[rev-vdW-DF2] Hf2SSe2Te (P3m1): density of electronic states g(E) within roughly 0.2 eV on either side of the Fermi level = 0.186 states/eV per atom
[r²SCAN] hexagonal WSn (P6/mmm): density of electronic states g(E) within roughly 0.2 eV on either side of the Fermi level = 0.511 states/eV per atom, direction-averaged Drude plasma frequency = 4.917 eV, bare in-plane plasma frequency ω_p,ab = 4.091 eV, Drude ħω_p (c-axis component) = 6.251 eV, directionally averaged resistivity–mean free path product = 13.05 10⁻¹⁶ Ω m², basal-plane ρλ = 17.80 10⁻¹⁶ Ω m²